Simulation summary

vdW-DF3-opt2 gives BaSr4Y4 (I4/mmm) a formation enthalpy of 0.23 eV/atom.

rMS-RPBEl gives Ti3Co4Rh (R-3m) a computed bandgap energy of 0.00 eV.